Ca2Ru2O7 (space group Ima2) was studied in HSE06, where its electronic contribution to the dielectric constant equals 7.44, its index of refraction (n) equals 2.73, its birefringence magnitude equals 0.228, its sub-bandgap reflectance equals 0.215 and its electronic contribution to the polarizability equals 21.7 Å³ per formula unit.

Within r2SCAN and r2SCAN+rVV10, Zn2Sn2As3P (space group C2) is found to have an electronic contribution to the dielectric constant of 12.6, a phonon contribution to the static permittivity of 2.15, an index of refraction (n) of 3.55, a birefringence magnitude of 0.071, a sub-bandgap reflectance of 0.315 and an electronic contribution to the polarizability of 36.9 Å³ per formula unit.

Within r2SCAN and r2SCAN+rVV10, MgCdGe2As4 (space group I-4) is found to have an electronic contribution to the dielectric constant of 11.7, a phonon contribution to the static permittivity of 2.10, an index of refraction (n) of 3.42, a birefringence magnitude of 0.092, a sub-bandgap reflectance of 0.299 and an electronic contribution to the polarizability of 36.7 Å³ per formula unit.

Within r2SCAN, Ca6Sn2NF (space group Fm-3m) is found to have an electronic contribution to the dielectric constant of 14.4, a phonon contribution to the static permittivity of 14.1, an index of refraction (n) of 3.80, a birefringence magnitude of 0.000, a sub-bandgap reflectance of 0.340 and an electronic contribution to the polarizability of 45.6 Å³ per formula unit.

Within HSE06, GaVO3 (space group P6_3/mmc) is found to have an electronic contribution to the dielectric constant of 4.20, an index of refraction (n) of 2.05, a birefringence magnitude of 0.093, a sub-bandgap reflectance of 0.119 and an electronic contribution to the polarizability of 6.40 Å³ per formula unit.

Within r2SCAN, Ca2YSbO6 (space group Pc) is found to have an electronic contribution to the dielectric constant of 3.68, a phonon contribution to the static permittivity of 17.7, an index of refraction (n) of 1.92, a birefringence magnitude of 0.037, a sub-bandgap reflectance of 0.099 and an electronic contribution to the polarizability of 14.7 Å³ per formula unit.

Within r2SCAN and r2SCAN+rVV10, AuAsS (space group Pca2_1) is found to have an electronic contribution to the dielectric constant of 14.2, a phonon contribution to the static permittivity of 1.98, an index of refraction (n) of 3.77, a birefringence magnitude of 1.328, a sub-bandgap reflectance of 0.337 and an electronic contribution to the polarizability of 12.8 Å³ per formula unit.

MgCdO2 (space group Pmmn) was studied in HSE06, where its electronic contribution to the dielectric constant equals 4.01, its index of refraction (n) equals 2.00, its birefringence magnitude equals 0.082, its sub-bandgap reflectance equals 0.112 and its electronic contribution to the polarizability equals 5.39 Å³ per formula unit.